Computed values

Task: estimate the GAM result for TiSi3C4 (space group P3m1).
Answer: calculated band gap 1.1 eV